Calculated properties

With rev-vdW-DF2//r²SCAN+rVV10, we obtain for the etch step (*O)SiF3 + F(g) → *O• + SiF4(g) (F• breaking the last Si-O back bond, from the Si side; once the site has reacted with 1 HF) on amorphous SiO2 with 4.1 F per nm² (at a site where one Si atom starts bonded to F at 1.56, F at 1.56, F at 1.57, O at 1.60 Å, 1.45 nm² cell) (remark: not checked against measurements; one patch of a glass that a learned potential made; one site of one small amorphous model; the surface is metastable, as it has a lower form) an adsorption energy of the unreacted molecule (negative = exothermic) of -0.46 eV, an overall reaction energy, separated reactants to separated products of -0.98 eV, an energy of reaction from the isolated reactants to the adsorbed products, without desorption of -1.13 eV and a desorption energy of the gaseous reaction product of 0.15 eV.